{"compound": "WS2", "system": "sheet", "method": "DFT (r2SCAN)", "conduction band minimum below the vacuum level [eV]": 3.8}